monoclinic hafnium oxide (space group P2₁/c, no. 14), point defect V_Hf, charge +1, spin 1/2, about C1 symmetry, nucleus: Hf with 7 O at 2.01 to 2.36 Å, 2.1 Å from the atom with the most spin by PBEsol on HSE06 geometries (remark: a lower, rearranged state exists; the state is in doubt) → integrated spin magnetization in the atom's Voronoi volume -0.009 electrons
a-InGaZnO₄ (cooling rate 270 K/ps), H atom (neighbours Zn at 1.69 Å (which has 3 O), Ga at 1.71 Å (4 O); nearest O at 2.50 and 2.65 Å) at an O vacancy holding two H (charge +2; as one H on metal and a hydroxyl; the missing O was bonded to 1 In, 1 Ga and 2 Zn; nearest metals Ga at 1.8 Å, Zn at 2.1 Å, In at 2.3 Å, Zn at 2.5 Å and Zn at 3.3 Å) by r²SCAN (remark: such values missed their lab check, which had only other elements; a learned potential made the glass) → ²H quadrupole coupling constant C_Q 0.082 MHz, asymmetry ηQ of the quadrupole coupling tensor 0.10
a-SiO₂ (4.1 OH/nm²), bis(ethylcyclopentadienyl)ruthenium adsorbed on a full inhibitor layer of pivalic acid (bound by tBuCOOH + OH* → C5H9O2* + H2O; 2.8 per nm²), less one molecule per cell,, A = 1.45 nm² per cell by HSE06-D3(BJ)//r²SCAN+rVV10 (remark: not checked against measurements; one patch of a glass that a learned potential made; the slab has a lower form) → molecular adsorption energy, E(surface + molecule) − E(surface) − E(molecule) -1.02 eV
Ir(111) clean surface, reaction SiH2Cl* → SiH2* + Cl* (further dissociation; following SiH2Cl2 → SiH2Cl* + Cl*; the grafted Si is bonded to two Ir of the surface), A = 1.02 nm² per surface cell by transition-state theory on rev-vdW-DF2//r²SCAN+rVV10 (remark: not checked against measurements; a ligand had already left the adsorbed group, unlike in the equation; the starting fragment isn't quite the equation's) → common logarithm of the reaction rate constant over the barrier (s⁻¹) at T = 100 °C 10.1, common logarithm of the reaction rate constant over the barrier (s⁻¹) at T = 200 °C 10.6, common logarithm of the reaction rate constant over the barrier (s⁻¹) at T = 300 °C 10.9, common logarithm of the reaction rate constant over the barrier (s⁻¹) at T = 400 °C 11.2